4H-silicon carbide, Li replacing Si, 4H polytype, quasi-cubic (k) Si site, neutral, 3 unpaired electrons, 1e20 defects/cm³ | HSE06 (partly with r2SCAN force constants) + T-matrix and Boltzmann transport (remark: the same calculation in r2SCAN missed its lab check; leaves out scattering by the defect's spin or reorientation; the change in the bonds probably reaches beyond the atoms calculated; from a small supercell, whose images affect the defect strongly) | mean phonon-defect scattering rate from the mass change alone (2 THz) 0.039 ns⁻¹ | mean phonon-defect scattering rate from the mass change alone (3 THz) 0.19 ns⁻¹ | mean phonon-defect scattering rate from the mass change alone (4 THz) 0.58 ns⁻¹ | mean phonon-defect scattering rate from the mass change alone (6 THz) 2.7 ns⁻¹ | mean phonon-defect scattering rate from the mass change alone (8 THz) 10 ns⁻¹ | mean phonon-defect scattering rate from the mass change alone (12 THz) 64 ns⁻¹